Computed values

## cubic Al2Sc (Fd-3m), free-standing (111) slab, 2.84 nm thick,, 25 atomic planes, both surfaces ending in Al 1.64 Å above the adjacent Sc plane as cut, current in the [10-1] direction at 300 K, from atomic-sphere projections
DFT-r2SCAN results
fraction of the ballistic conductance carried by layer 7 from the top (Al): 0.6 %
fraction of the ballistic conductance carried by layer 8 from the top (Sc): 6.8 %
fraction of the ballistic conductance carried by layer 9 from the top (Al): 1.8 %
fraction of the ballistic conductance carried by layer 10 from the top (Sc): 6.7 %
fraction of the ballistic conductance carried by layer 11 from the top (Al): 0.6 %
fraction of the ballistic conductance carried by layer 12 from the top (Sc): 7.2 %

## cubic PtAl2 (Fm-3m), free-standing (110) slab, 2.92 nm thick,, 14-layer slab at 300 K, current in the [1-10] direction, from site projections within atomic spheres
DFT-r2SCAN results
G_layer/G_total (ballistic, layer 1 from the top, Al/Pt): 7.1 %
G_layer/G_total (ballistic, layer 2 from the top, Al/Pt): 6.9 %
G_layer/G_total (ballistic, layer 3 from the top, Al/Pt): 6.8 %
G_layer/G_total (ballistic, layer 4 from the top, Al/Pt): 7.1 %
G_layer/G_total (ballistic, layer 5 from the top, Al/Pt): 7.4 %
G_layer/G_total (ballistic, layer 6 from the top, Al/Pt): 7.3 %

## hexagonal MoP (P-6m2), free-standing (0001) slab, 2.39 nm thick,, 15 atomic layers thick, Mo-terminated top and bottom, current in the [11-20] direction at 300 K, site-projected within atomic spheres
DFT-r2SCAN results
fraction of the ballistic conductance carried by layer 8 from the top (P): 0.9 %

## tetragonal Pt2Si (I4/mmm), free-standing (101) slab, 2.96 nm thick,, 27 atomic planes, both surfaces ending in Pt 0.82 Å above the adjacent Si plane as cut, current in the [010] direction at 300 K, from atomic-sphere projections
DFT-r2SCAN results
fraction of the ballistic conductance carried by layer 13 from the top (Pt): 4.7 %
fraction of the ballistic conductance carried by layer 14 from the top (Si): 1.0 %

## cubic RuAl (Pm-3m), free-standing (111) slab, 1.12 nm thick,, 13 atomic planes, Al termination on each side, ordered F adsorption on the top surface at 6.5 atoms nm⁻², [10-1] transport at 300 K, from projections onto atom-centered spheres
DFT-r2SCAN results
fraction of the ballistic conductance carried by layer 12 from the top (Ru): 16.8 %
fraction of the ballistic conductance carried by layer 13 from the top (Al): 1.9 %

## Ru2Al3 (I4/mmm), free-standing 2.14 nm thick (001) film, 15 atomic layers, both faces Al-terminated and cut 1.26 Å above the next Ru layer, 300 K, current along [010], by projection on atomic spheres
DFT-r2SCAN results
fraction of the ballistic conductance carried by layer 1 from the top (Al): 1.2 %
fraction of the ballistic conductance carried by layer 2 from the top (Ru): 15.9 %
fraction of the ballistic conductance carried by layer 3 from the top (Al): 0.7 %
fraction of the ballistic conductance carried by layer 4 from the top (Ru): 12.9 %
fraction of the ballistic conductance carried by layer 5 from the top (Al): 1.7 %
fraction of the ballistic conductance carried by layer 6 from the top (Al): 1.3 %

## tetragonal Ta2Si (I4/mcm), suspended 0.85 nm diameter [001]-oriented nanowire, 18-atom Ta12Si6 repeat unit, axial transport at 300 K, atomic-sphere projection
DFT-r2SCAN results
remark: magnetic here, unlike the bulk, perhaps spuriously; functionals differ widely on its moments
ballistic conductance projected onto the under-coordinated atoms, normalised to the total: 86.0 %